formula	space group	case	functional	result
KTlCl4	I41/a	-	r2SCAN meta-GGA	high-frequency relative permittivity 3.00
LiBaScF6	F-43m	-	r2SCAN meta-GGA	static dielectric constant κ 9.7
calcium orthostannate	Pbam	-	r2SCAN meta-GGA	net magnetic moment μ 0.00 Bohr magnetons per atom
NaPbSb	P63mc	temperature: 300	self-consistent phonons (a learned potential corrected by r2SCAN+rVV10, on DFT's structure as the potential relaxed it when warm)	minimum T with no imaginary phonon modes (SCPH + r²SCAN-corrected MLIP) 0.0 K